First-principles data

Calculations on Li7Mn4N8 in P3m1 with r2SCAN meta-GGA yield a theoretical bandgap energy of 0.00 eV.

With r²SCAN+rVV10, we obtain for H2TeO4 in P21 a V/N of 9.2 Å³/atom.

With r2SCAN meta-GGA, we obtain for Sr5MnBi3O in P4/nmm a D_calc of 6.10 g/cm3, an E_compound − E_competing phases of 84 meV per atom, a cohesive energy (E_coh) of 3.51 eV/atom and a Fermi-level density of states of 0.24 per eV per atom.

With HSE06 hybrid DFT, we obtain for cubic CaZrF₆ in Fm-3m a theoretical bandgap energy of 9.26 eV.

Calculations on rhombohedral lanthanum cobalt platinum oxide La₂CoPtO₆ in R-3 with r2SCAN meta-GGA yield a V/N of 12.4 Å³/atom.

Calculations on double perovskite Ba₂ZnWO₆ with HSE06 hybrid DFT yield a theoretical bandgap energy of 4.51 eV.

Calculations on TeI6 in P-1 with r²SCAN+rVV10 yield a V/N of 46.0 Å³/atom.

Calculations on triclinic C₄H₂S₄ in P1 with rev-vdW-DF2 yield a V/N of 15.2 Å³/atom.

Calculations on Mn4TaS8 in R-3m with GGA-PBEsol yield a V/N of 17.4 Å³/atom.

Calculations on monoclinic palladium tantalum sulfide PdTa₂S₆ in C2/m with r2SCAN meta-GGA yield an enthalpy of formation of -0.93 eV/atom.

With r²SCAN+U, we obtain for tetragonal iron indium fluoride FeIn₂F₄ in I4/mmm a largest atomic magnetic moment of 3.42 Bohr magnetons, a Js of 0.00 T and a min(E_non-FM) − EFM of -27 meV per magnetic atom.

With r2SCAN meta-GGA, we obtain for monoclinic LiLuGeO₄ in P2/c a V/N of 10.2 Å³/atom.